{"compound": "a-InGaZnO (In:Ga:Zn = 10:1:1)", "system": "In atom (bonded to 7 O; 3.99 Å from the defect) at interstitial H (charge +1; as a hydroxyl; nearest metals Zn at 2.2 Å, In at 2.6 Å, In at 2.7 Å, In at 2.8 Å and In at 2.9 Å)", "method": "LAK on r2SCAN geometries", "remark": "such values missed their lab check, which had only other elements; a learned potential made the glass", "QCC C_Q for In-115 [MHz]": -116}
{"compound": "alpha-quartz silicon(IV) oxide", "space_group": "P3221", "system": "Pt in an interstitial position (Pt_i), charge -1, spin 1/2, about C1 symmetry, nucleus: Pt with 1 Si at 2.20 Å and 2 O at 2.34 to 2.35 Å, part of the defect and with the most spin", "method": "HSE06", "remark": "transition-metal guests' couplings missed their lab check; this charge is never the stable one; the orbital term is left out, and may be large", "axial component (A∥ − A_iso)/2 of the ¹⁹⁵Pt hyperfine tensor [MHz]": 94.9}
{"compound": "gaseous PdCp(allyl)⁻", "system": "doublet, rearranged, anion of: (allyl)(cyclopentadienyl)palladium", "method": "ωB97X-D3(BJ)", "Hirshfeld charge q(Pd) [e]": 0.49, "net Hirshfeld spin population at the Pd site": 0.50}
{"compound": "amorphous In-Zn oxide (In:Zn = 1:2)", "system": "O atom (bonded to 2 In and 2 Zn; 3.21 Å from the defect) (the higher in coupling of 2 such) at an O vacancy holding one H (charge -1; as H on metal; the missing O was bonded to 4 In; nearest metals In at 1.9 Å, In at 2.2 Å, In at 2.3 Å, In at 2.7 Å and Zn at 2.9 Å)", "method": "LAK on r2SCAN geometries", "remark": "such values missed their lab check; a learned potential made the glass; it may ionize in a larger cell; metals trap two of the electrons, and in HSE06 such forms are almost never as stable as charge +1", "¹⁷O quadrupolar coupling constant C_Q [MHz]": 3.04}
{"compound": "a-InGaZnO (In:Ga:Zn = 2:1:1)", "system": "Ga atom (bonded to 4 O at 1.82 to 1.89 Å), non-defective cell, melt-quench realization 3", "method": "r2SCAN with semicore states", "remark": "such values missed their lab check; a learned potential made the glass", "⁷¹Ga C_Q [MHz]": 8.6}
{"compound": "CHNH2(ads) → NH2(ads) + CH(ads) on mixed-terminated (Co/Si) CoSi(100)", "method": "harmonic transition-state theory on optB88-vdW//rev-vdW-DF2", "remark": "the same calculation in rev-vdW-DF2 missed its lab check on barriers", "log10 of the rate constant of the forward reaction in s⁻¹ at 200 °C": 0.7, "log10 of the rate constant of the forward reaction in s⁻¹ at 300 °C": 3.0, "log10 of the rate constant of the forward reaction in s⁻¹ at 400 °C": 4.6, "log10 of the site-normalized backward rate constant in s⁻¹ at unit coverages, 300 °C": -1.4}
{"compound": "amorphous Ta2O5 film surface with an areal OH density of 4.7/nm²", "system": "reaction O-H* + Ru(PhEt)(Et-chd) → O-Ru(PhEt)(Et-chd·H)* (Ru(PhEt)(Et-chd) = (1-ethyl-1,4-cyclohexadiene)(ethylbenzene)ruthenium), 1.27 nm² supercell, gas pressure 10 Pa", "method": "transition-state theory on ωB97M-V//r2SCAN+rVV10", "remark": "r2SCAN+rVV10 missed its lab check on sticking probabilities; a lower path may exist; a structure isn't fully relaxed; one patch of a glass that a learned potential made; the path runs on past a lower product; the product can fall back, so it assumes a further step that takes 1 s; the slab has a lower form; with estimated vibrations", "log10 of the net turnover frequency in s⁻¹ at 150 °C, neglecting competing reactions": -6.8, "log10 of the net turnover frequency in s⁻¹ at 250 °C, neglecting competing reactions": -6.1, "log10 of the net turnover frequency in s⁻¹ at 350 °C, neglecting competing reactions": -7.5, "log10 of the net turnover frequency in s⁻¹ at 450 °C, neglecting competing reactions": -8.6}
{"compound": "an adlayer of HCOO on Mo(110)", "system": "1.12 nm² cell", "method": "RPBE//rev-vdW-DF2", "remark": "at best metastable in rev-vdW-DF2; a forced packing, past saturation", "average formation energy per adsorbate at a coverage of 12.5 nm⁻², relative to gas-phase H2O, CH4 and H2 [eV]": 2.76}
{"compound": "two-atom system of uncharged Co and Lu in free space", "system": "lowest-energy electronic solution found, interaction potential in units of the bare nucleus–nucleus Coulomb energy", "method": "scalar-relativistic r2SCAN", "remark": "not checked against measurements", "φ(r = 0.3 Å)": 0.114, "φ(r = 0.35 Å)": 0.0879, "φ(r = 0.4 Å)": 0.0676, "φ(r = 0.45 Å)": 0.0526, "φ(r = 0.5 Å)": 0.0416, "φ(r = 0.6 Å)": 0.0267}
{"compound": "diamond cubic elemental silicon", "space_group": "Fd-3m", "system": "substitutional Pt atom (Pt_Si), spin-polarized, total moment 1 μB at charge state +1 and 0 μB at charge state 0", "method": "HSE06", "remark": "the spin is unsure; other motions may carry the capture; the carrier changes its orbital on the way; such barriers missed their lab check, and real ones can be far lower", "Marcus-theory energy barrier to electron capture, initial charge +1 [eV]": 0.65}
{"compound": "hydroxylated α-Al2O3(0001), with 15.3 bridging OH per nm²", "system": "band of the symmetric C-H stretch of CH3 bonded to Si (3 modes per cell) at the reacting site after the step O-H* + SiMe3Cl → O-SiMe3* + HCl, 1.4 nm² cell", "method": "rev-vdW-DF2", "remark": "the product may have lower forms", "mean bond distance of the stretching bonds [Å]": 1.104}
{"compound": "PtCl2(CO)2 + CH3OH → Pt(CH3O)Cl(CO)2 + HCl TS (protolysis, gas phase)", "system": "spin multiplicity 1, reaction step 1/2", "method": "ωB97X-D3(BJ)", "Pt–Cl separation for the bond that undergoes scission in the reaction [Å]": 2.72, "Mayer bond order of the reaction's scissile Pt–Cl bond": 0.41, "H–O separation for the bond that undergoes scission in the reaction [Å]": 1.00, "Mayer bond order of the reaction's scissile H–O bond": 0.84, "Pt-O bond distance (bond that forms during the reaction) [Å]": 2.29, "Mayer bond order (MBO) of the Pt–O bond created during the reaction": 0.28}
{"compound": "hydroxylated hexagonal La2O3(0001), with 10.0 OH per nm²", "system": "reaction OH* + MeSO3H → O3SMe* + H2O (surface group's replacement), 1.20 nm² cell", "method": "r2SCAN+rVV10", "remark": "the product isn't quite the equation's", "ΔZPE of reaction (separated reactants → separated products) [eV]": -0.04}
{"compound": "freestanding (-111)-oriented monoclinic ZrO2 (P21/c) thin film with a thickness of 2 cation layers", "system": "4 H2O adsorbed on each surface per 44 Å² cell", "method": "r2SCAN+rVV10", "remark": "not checked against measurements", "percent change in the distance between cation planes 1 and 2 with respect to the bulk (counting inward from each surface and averaging the two) [%]": -0.3}
{"compound": "reaction Hacac* → acac* + H* on Ru/Si-terminated CsCl-type RuSi(110)", "system": "Hacac: acetylacetone (enol), acac: acetylacetonate", "method": "optB88-vdW//rev-vdW-DF2", "remark": "the same calculation in rev-vdW-DF2 missed its lab check", "ETS − EIS, with the adsorbed reactant as initial state [eV]": 0.63, "ETS relative to the gas-phase reactant [eV]": -0.32}
{"compound": "the aqueous cleavage of the Si-O bond of Si(CH3)3-OSiH3 (a cluster model of a low-k organosilicate) by HF with H3O⁺", "system": "3 further explicit waters, etchant at 1 mol/L, its parts already together, direct path with no adduct", "method": "r2SCAN-D4/SMD//B3LYP-D4", "remark": "this method missed its lab check", "free energy of the pre-reaction complex with respect to the isolated reactants at 25 °C [kJ mol⁻¹]": 23.9, "G_rel of the TS (Si–F formation + Si–O scission + 3 H transfers, 25 °C, zero at isolated reactants) [kJ mol⁻¹]": 85.5, "Gibbs free energy change from the separated reactants to the product complex at 25 °C [kJ mol⁻¹]": 12.8}